amorphous InZnO_x (In/Zn = 2/1), In atom (bonded to 5 O and 1 H; to 6 O without the defect; 1.91 Å from the defect) at an O vacancy holding one H (charge -1; as H on metal; the missing O was bonded to 3 In; nearest metals In at 1.8 Å, In at 2.0 Å, In at 3.0 Å, In at 3.5 Å and Zn at 3.5 Å) by r2SCAN meta-GGA (remark: not checked against measurements; a learned potential made the glass; it may ionize in a larger cell; metals trap two of the electrons, and in HSE06 such forms are almost never as stable as charge +1; includes a lasting rearrangement of the glass; without the cell's charged background, about 0.2 eV higher per unit of positive charge; with the core hole its sign may differ) => ΔE<sub>B</sub>(In 1s, initial state) with respect to the pristine-film In average 0.35 eV, In 1s binding energy shift in the initial-state approximation, relative to the same atom without the defect 0.43 eV